Computed values

Within HSE, InCrO4Cl (space group C2/m, #12) is found to have a calculated band gap Eg of 3.6 eV.
CsHgRhCl6 (space group P312, #149) was studied in HSE, where its calculated band gap Eg equals 3.6 eV.
Within r²SCAN, SrCu(OH)4·H2O (space group P2/c, #13) is found to have a calculated band gap Eg of 1.9 eV.
CoTiF6 (space group R-3) was studied in HSE, where its calculated band gap Eg equals 3.9 eV.
Within r²SCAN+rVV10, C14H16O4Se (space group C2/c, #15) is found to have a calculated band gap Eg of 3.8 eV.
Within HSE, CsK2LaBr6 (space group R3, #146) is found to have a calculated band gap Eg of 5.8 eV.
Li3PuBr8 (space group C2/m, #12) was studied in HSE, where its calculated band gap Eg equals 0.0 eV.
Within HSE, C7H5N3S2 (space group P21/c, #14) is found to have a calculated band gap Eg of 2.8 eV.